rSCAN run on InSiS3 [P-31m], aluminum-for-silicon substitution, 1 in every 6 substituted finished: net spin moment of the cell = 1 μB, largest spin moment on one atom = 0.141 μB
v2-sregTM run on ordered Ta0.8Nb0.2C [I4/m], (001) slab, 8.9 Å thick (remark: doubtful) finished: density of states within about 0.2 eV of the Fermi level = 0.293 states/eV per atom
rVV10 run on ordered Sb2SSe0.5Te1.5 [P1], chlorine-for-selenium substitution, 1 in every 4 substituted (remark: doubtful) finished: substitution energy = -0.71 eV
HISS+SOC run on RbHg2InTe4 [I222], (010) surface, 8.8 Å film finished: electron affinity = 3.36 eV
PET-OMAD-S (machine-learned potential) run on ordered Ge0.3125Si0.6875 [P3m1], neutral silicon vacancy (site 7 of 11), Si-rich environment, 64 atoms per supercell (remark: doubtful: the cell, or its vacuum, may be too small for this result) finished: formation energy = 2.93 eV
DFT (PBEsol) run on MnAl5 [P6_322], (10-10) slab, 4.1 Å thick finished: surface energy = 1.56 J/m²
DFT (r2SCAN) run on cubic antiperovskite La3AlN, gallium-for-aluminum substitution, 1 in every 8 substituted finished: substitution energy = -0.36 eV
DFT (r2SCAN) run on YHfN2 [R-3m], (11-20) slab, 4.9 Å thick finished: work function = 2.84 eV